| Crystal | System | Functional | Remark | Result |
|---|---|---|---|---|
| Cu-for-Pd substitution in amorphous Pd<sub>80</sub>Si<sub>20</sub> | mean over sites | r²SCAN | this method missed its lab check; a learned potential made the glass; some hops differ from the host atom's; sites were chosen for an easy hop of the host's atom | relative activation energy for vacancy hopping vs Pd (barrier difference less binding) 0.01 eV |
| epitaxial Mg film lattice-matched in plane to bare cubic TaN(100) | - | GGA-PBEsol | the same calculation in r2SCAN+rVV10 missed its lab check on wetting; a soft, vacancy-free slab, unlike the real crystal; the slab's layers can slide, which moves energies by 0.2 eV | incremental formation energy per atom of layer 3 vs. unstrained bulk metal 0.01 eV |